Computed values

According to r²SCAN, orthorhombic PdO2F (space group #20) (remark: doubtful: two programs disagree under PBEsol) has a lattice constant a of 5.639 angstrom.

At the PBEsol level, rhombohedral Ca2AgO6I (space group #146) shows a lattice constant a of 5.724 angstrom, a length of lattice vector c of 15.23 angstrom, a calculated density of 4.739 g/cm3, an average distance from each atom to its closest neighbor of 2.016 angstrom, a shortest Ag–neighbor distance in the first coordination shell of 2.206 angstrom and a longest Ag bond length in the first coordination shell of 2.206 angstrom.

According to r²SCAN, fluorite-type PtSn2 (space group Fm-3m) has a lattice constant a of 6.487 angstrom, a calculated density of 10.52 g/cm3 and an average distance from each atom to its closest neighbor of 2.809 angstrom. In the lab, it shows a = 6.43 Å (fluorite type (C1), 298 K).

According to r²SCAN, SnSi4C3Ge2 (space group Cm) has a lattice constant a of 11.27 angstrom, a unit-cell edge length b of 3.467 angstrom, a length of lattice vector c of 8.665 angstrom, a calculated density of 4.571 g/cm3, an average distance from each atom to its closest neighbor of 2.016 angstrom and a conventional unit-cell parameter β of 117.8 degrees.

According to r²SCAN, tetragonal Zr4NiCo (space group #97) has a lattice constant a of 6.384 angstrom, a length of lattice vector c of 5.366 angstrom, a calculated density of 7.326 g/cm3 and an average distance from each atom to its closest neighbor of 2.714 angstrom.

At the r²SCAN level, orthorhombic Al3PAsSb (space group #21) (-1% strain applied along the [010] axis) shows a lattice constant a of 5.793 angstrom, a unit-cell edge length b of 17.14 angstrom, a length of lattice vector c of 5.794 angstrom, a calculated density of 3.562 g/cm3, an average distance from each atom to its closest neighbor of 2.455 angstrom and a shortest Sb–neighbor distance in the first coordination shell of 2.607 angstrom.

At the r²SCAN level, ScAlN2 (space group P3m1) shows a lattice constant a of 3.305 angstrom, a length of lattice vector c of 10.47 angstrom, a calculated density of 3.351 g/cm3, an average distance from each atom to its closest neighbor of 1.953 angstrom, a shortest Sc–neighbor distance in the first coordination shell of 2.026 angstrom and a longest Sc bond length in the first coordination shell of 2.158 angstrom.

According to r²SCAN, Sr6SnO8 (space group Fm-3m) has a lattice constant a of 10.13 angstrom, a calculated density of 4.929 g/cm3 and an average distance from each atom to its closest neighbor of 2.347 angstrom.